When a Cu atom occupying an Al lattice site in alpha-alumina (defect charge -2, with off-site relaxation of Cu, no phonon scattering by electrons or holes, mean over crystal directions) is calculated with HSE06 (partly with r2SCAN force constants) + T-matrix and Boltzmann transport (remark: the same calculation in r2SCAN missed its lab check on dopants that give free carriers; the defect's scattering is probably a little low; may not be converged in the phonon mesh), the defect concentration giving Δκ_L/κ_L,0 = −10% at 300 K is 2.4e+19 cm^-3 and the defect concentration giving Δκ_L/κ_L,0 = −50% at 300 K is 3.8e+20 cm^-3.

We ran r2SCAN+rVV10 on the ligand transfer F* + BCl3 → Cl* + BFCl2, which hands Cl to a top Hf atom (originally bonded to 6 F) on a-HfF₄ (1.39 nm² supercell) (remark: this method missed its lab check on barriers; a lower path may exist; much of the barrier may be the way back from a partly reacted state; one site of one small amorphous model) and found that its ΔE_TS (relative to the separated reactants) is -0.42 eV, its E_a,rev (from the adsorbed products) is 0.32 eV and its E_a,overall (largest rise from any state to a later one, incl. desorption) is 0.32 eV.